Simulation summary

Li2ZnSnS3 in R3m, no. 160 | r²SCAN | calculated least direct gap 1.85 eV